Task: estimate the r²SCAN+U result for the cesium mercury nickel fluoride CsHgNiF₆ (#74).
Answer: atomic volume 16 Å3/atom